## h-BN, C–C complex (C(B)–C(N)), at the measured lattice, charge 0
DFT (r2SCAN) results
remark: such values missed their lab check
initial-state chemical shift of the N 1s binding energy with respect to the defect-free host, averaged over 2 atoms located 1.9 Å from the center of the defect: 1.17 eV
initial-state chemical shift of the N 1s binding energy with respect to the defect-free host, averaged over 2 atoms located 2.6 Å from the center of the defect: -0.10 eV
initial-state chemical shift of the N 1s binding energy with respect to the defect-free host, averaged over 2 atoms located 3.2 Å from the center of the defect: -0.19 eV
N 1s initial-state CLS (binding-energy scale, perfect-crystal reference) of one atom at a distance of 3.6 Å from the defect centre: 0.19 eV

## wurtzite GaN, Al–Be complex (Al(Ga)–Be(Ga)), charge -1
DFT (r2SCAN) results
remark: such values missed their lab check
N 1s initial-state CLS (binding-energy scale, perfect-crystal reference) of one atom at a distance of 1.0 Å from the defect centre: -1.12 eV
N 1s initial-state CLS (binding-energy scale, perfect-crystal reference) of one atom at a distance of 2.0 Å from the defect centre: -0.86 eV
initial-state chemical shift of the N 1s binding energy with respect to the defect-free host, averaged over 2 atoms located 2.5 Å from the center of the defect: -0.58 eV
initial-state chemical shift of the N 1s binding energy with respect to the defect-free host, averaged over 2 atoms located 3.0 Å from the center of the defect: -0.83 eV
N 1s initial-state CLS (binding-energy scale, perfect-crystal reference) of one atom at a distance of 3.3 Å from the defect centre: -0.49 eV
N 1s initial-state CLS (binding-energy scale, perfect-crystal reference) of one atom at a distance of 4.6 Å from the defect centre: -0.47 eV